DFT results

Task: estimate the r²SCAN+rVV10 result for aniline adsorbed on amorphous HfO2 with 6.7 OH per nm² (1.19 nm² cell) (remark: one patch of a glass that a learned potential made).
Answer: shortest distance from the molecule's N to the surface's Hf 2.45 Å, shortest distance from the molecule's H to the surface's O 1.93 Å and net Bader charge of the adsorbed molecule 0.05 e